| crystal | symmetry | case | method | threshold energy hν for an absorption coefficient of 1 per micron [eV] |
|---|---|---|---|---|
| NaBe2(BO3)F2 | Cc | gap: HSE06, wavelength: 589, thickness: 500 | r2SCAN+rVV10 with independent particles and HSE06's gap, where absorption reaches 1 per μm | 7.70 |